Computed values

According to r²SCAN+rVV10, BCl3 on OH/H-terminated Ge(100)-(2×1), one of each per dimer, with the OH groups all on one side of the dimer row (coverage 0.78 per nm², reacted: split into BOHCl2 (with OH from the surface, unbound) and Cl (on Ge), 1 B-Cl bond opened) (remark: not checked against measurements; other products may be lower) has a reactive adsorption energy from the gas (negative if exothermic) of -1.83 eV. At the ωB97M-V//r²SCAN+rVV10 level, ZnMe2 adsorbed on hydroxylated wurtzite ZnO(0001), with 5.6 bridging OH per nm² (coverage 0.92 per nm², reacted: split into ZnCH3 (on O) and CH3 (on Zn), 1 Zn-C bond opened) (remark: not checked against measurements; the slab has an unscreened polarization field; other products may be lower) shows a reactive adsorption energy from the gas (negative if exothermic) of -1.61 eV. At the r²SCAN+rVV10 level, H2O(ads) on bare cubic-phase TaN(100), distorted (coverage 0.65 per nm², reacted: split into OH (on Ta) and H (on N), 1 O-H bond opened) (remark: this method missed its lab check; the thin slab distorts; the surface is metastable, as it has a lower form; other products may be lower) shows a reactive adsorption energy from the gas (negative if exothermic) of -3.28 eV. According to r²SCAN+rVV10, TMGa/Al(111) (clean surface) (coverage 0.91 per nm², reacted: split into GaC2H6 (on Al) and CH3 (on Al), 1 Ga-C bond opened) (remark: this method missed its lab check; other products may be lower) has a reactive adsorption energy from the gas (negative if exothermic) of -0.66 eV. At the RPBE-D3//r²SCAN+rVV10 level, AlMe2Cl adsorbed on bare rutile SnO2(110) (coverage 0.78 per nm², reacted: split into AlCH3Cl (on O) and CH3 (on O), 1 Al-C bond opened) (remark: not checked against measurements; electrons probably enter the slab's conduction band, so it's sensitive to the cell and method; depends on the slab's thickness; counts from the monomer, though the vapour can be largely dimers; other products may be lower) shows a reactive adsorption energy from the gas (negative if exothermic) of -3.95 eV. At the rev-vdW-DF2 level, SnCl4/(2×2)-O/Ru(0001) with a quarter monolayer of hcp-site O (coverage 0.99 per nm², reacted: split into SnCl3 (on O and Ru) and Cl (on Ru), 1 Sn-Cl bond opened) (remark: not checked against measurements) shows a reactive adsorption energy from the gas (negative if exothermic) of -3.78 eV. According to vdW-DF2, SiI4/Co(0001), clean surface (coverage 1.19 per nm², reacted: split into Si (on Co) and 4 × I (on Co), 4 I-Si bonds opened) (remark: the same calculation in r2SCAN+rVV10 missed its lab check) has a reactive adsorption energy from the gas (negative if exothermic) of -3.75 eV. At the RPBE-D3//r²SCAN+rVV10 level, TiI4/Si(100)-(2×1)-Cl (one Cl bonded to each dimer atom) (coverage 0.85 per nm², reacted: split into TiClI3 (with Cl from the surface, unbound) and I (on Si), 1 I-Ti bond opened) (remark: not checked against measurements; other products may be lower) shows a reactive adsorption energy from the gas (negative if exothermic) of -0.53 eV. According to HSE06-D3//r²SCAN+rVV10, acetic acid adsorbed on bare monoclinic HfO2(-111) (coverage 0.76 per nm², reacted: split into C2H3O2 (on Hf) and H (on O), 1 O-H bond opened) (remark: other products may be lower) has a reactive adsorption energy from the gas (negative if exothermic) of -2.88 eV. At the HSE06-D3//r²SCAN+rVV10 level, adsorbed SiCl4 on bare amorphous Al2O3 (coverage 0.90 per nm², reacted: split into SiCl2 (on O) and 2 × Cl (on Al), 2 Si-Cl bonds opened) (remark: not checked against measurements; one small patch, and a learned potential made the glass; other products may be lower) shows a reactive adsorption energy from the gas (negative if exothermic) of -3.19 eV. At the ωB97M-V//r²SCAN+rVV10 level, H2O/a-Si3N4 (4.3 F nm⁻², 4.3 NH nm⁻²) (coverage 0.86 per nm², reacted: split into OH (on Si) and H (on N), 1 O-H bond opened) (remark: not checked against measurements; one small patch, and a learned potential made the glass; the surface is metastable, as it has a lower form; other products may be lower) shows a reactive adsorption energy from the gas (negative if exothermic) of -1.65 eV. At the rev-vdW-DF2 level, PCl3/Rh(111), clean surface (coverage 1.01 per nm², reacted: split into P (on Rh) and 3 × Cl (on Rh), 3 P-Cl bonds opened) (remark: the same calculation in r2SCAN+rVV10 missed its lab check; other products may be lower) shows a reactive adsorption energy from the gas (negative if exothermic) of -5.40 eV.